Computed values

| compound | case | method | result |
|---|---|---|---|
| [Sn(C₂H₄O₂)(OH)(H₂O)₂]⁺(aq) | distorted seesaw, singlet, ligand bound by 1 carboxyl O, protonated at carboxyl O; ligand, in any protonation state: acetate | B3LYP-D4/C-PCM with no outer waters | highest harmonic frequency 3817 cm^-1 |
| yttrium-doped wurtzite Al₀.₆₇Sc₀.₃₃N (16.7% of cation sites) | (0001) growth plane, -3% biaxial strain, disorder represented by a single quasi-random Al₂₄Sc₁₆Y₈N₄₈ supercell | r2SCAN+rVV10 | mean net Bader charge of Al 2.49 e; mean net Bader charge of Sc 1.87 e; mean net Bader charge of Y 1.95 e; mean net Bader charge of N -2.19 e |